formula  case  method  remark  result
amorphous SiO2 with 4.1 OH per nm²  Cl atom (in ClH2OSi; bonded to Si; accepting an H bond from O) of the adsorbed product of the step O-SiHCl2* + H2O → O-SiHCl(OH)* + HCl (earlier: SiHCl3 binds at O-H and loses Cl as HCl), coverage 0.69 per nm²  r2SCAN ΔSCF on r2SCAN+rVV10 geometries  not checked against measurements; one small patch, and a learned potential made the glass; the surface is metastable, as it has a lower form; the product may have lower forms  core-level Cl 2p3/2 binding-energy shift (relative to Cl bonded to Si in gaseous SiHCl3) -0.63 eV; initial-state part of the Cl 2p3/2 shift (relative to Cl bonded to Si in gaseous SiHCl3) -0.05 eV; final-state (screening) part of the Cl 2p3/2 shift (relative to Cl bonded to Si in gaseous SiHCl3) -0.58 eV
amorphous HfO2 with 6.7 OH per nm²  Cl atom (bonded to Mo; accepting an H bond from O) of intact adsorbed MoOCl4, coverage 0.84 per nm²  PBEsol ΔSCF on r2SCAN+rVV10 geometries  not checked against measurements; one small patch, and a learned potential made the glass; at best metastable, as a reacted form is lower; a bond of the surface opens  core-level Cl 2p3/2 binding-energy shift (relative to Cl bonded to Mo in gaseous MoOCl4) -3.11 eV